| Compound | Symmetry | Case | Functional | Remark | Result |
|---|---|---|---|---|---|
| 4H-SiC | P63mc | P on Si's site next to S on C's site, in its lowest form at each charge | r²SCAN | the pair may not be bound; not checked against measurements | relaxation volume for q = +3, EF at the VBM 8.2 Å3; Ω_rel for q = +3 with EF at the conduction-band minimum 9.3 Å3; strain derivative of the defect formation energy, dE_f/dε, for biaxial tension in the (001) plane, q = +3, EF at the VBM -325 meV/%; minimum ∂E_form/∂ε over orientations, uniaxial tension along [100] with lateral relaxation, charge state +3, Fermi level at Ev -135 meV/%; formation energy change per unit tensile strain under [100] uniaxial stress, highest value over orientations, q = +3, EF at the valence band maximum -120 meV/% |
| zinc-blende GaAs | F-43m | Ga on As's site next to interstitial H, in its lowest form at each charge | DD-r2SCAN | - | relaxation volume in charge state 0 11.4 Å3; minimum dE_f/dε over defect orientations for biaxial tensile strain in the (001) plane, charge state 0 -66 meV/%; (dE_f/dε_∥)_max over orientations, (001) biaxial strain, tension positive, q = 0 -58 meV/%; strain derivative of the defect formation energy for uniaxial stress along [110] (tensile strain positive), charge state 0, minimum over defect orientations -55 meV/%; dE_f/dε for uniaxial stress ∥ [110] (ε > 0 in tension, q = 0, max. over orientations) -5 meV/% |
| wurtzite GaN | P63mc | Mn on Ga's site next to P on N's site, in its lowest form at each charge | HSE06 | not checked against measurements | relaxation volume for q = +2, EF at the VBM 12.7 Å3; Ω_rel for q = +2 with EF at the conduction-band minimum 24.9 Å3; strain derivative of the defect formation energy, dE_f/dε, for biaxial tension in the (001) plane, q = +2, EF at the VBM -307 meV/%; formation energy strain slope, uniaxial tension ∥ [100], q = +2, EF − E_VBM = 0 -104 meV/% |
| cubic BAs | F-43m | interstitial Ta, in the lowest form on its migration path | r²SCAN | not checked against measurements | relaxation volume for q = +1, EF at the VBM 24.6 Å3; Ω_rel for q = +1 with EF at the conduction-band minimum 23.5 Å3 |
| cubic zirconium nitride | - | substitutional Be impurity at the Zr site (BeZr) | RPBE | not checked against measurements | defect relaxation volume -3.8 Å3; dE_f/dε for biaxial strain in the (001) plane, tension positive 88 meV/%; strain coefficient of the formation energy for uniaxial stress along [100], tension positive 36 meV/% |
| pentatitanium trisilicide (Ti₅Si₃) | P6₃/mcm | interstitial F diffusion, highest saddle point along the three-dimensional migration path, F adjacent to 2 Si and 3 Ti | r²SCAN | rough, from a coarse k-mesh | defect relaxation volume 9.8 Å3 |
| carbon (C) | Fd-3m | Be-Mg pair (BeC–MgC), ground-state configuration in each charge state | r²SCAN | - | relaxation volume for q = -2, EF at the VBM 11.4 Å3; Ω_rel for q = -2 with EF at the conduction-band minimum 9.7 Å3; strain derivative of the defect formation energy, dE_f/dε, for biaxial tension in the (001) plane, q = -2, EF at the VBM -572 meV/%; minimum ∂E_form/∂ε over orientations, uniaxial tension along [110] with lateral relaxation, charge state -2, Fermi level at Ev -361 meV/%; formation energy change per unit tensile strain under [110] uniaxial stress, highest value over orientations, q = -2, EF at the valence band maximum -204 meV/% |
| β-gallium oxide | - | Be-vacancy pair (BeGa–VO), ground-state configuration in each charge state | DD-r2SCAN | not checked against measurements | relaxation volume for q = -1, EF at the VBM -2.5 Å3; Ω_rel for q = -1 with EF at the conduction-band minimum -9.7 Å3; strain derivative of the defect formation energy, dE_f/dε, for biaxial tension in the (001) plane, q = -1, EF at the VBM 78 meV/%; formation energy strain slope, uniaxial tension ∥ [100], q = -1, EF − E_VBM = 0 -75 meV/% |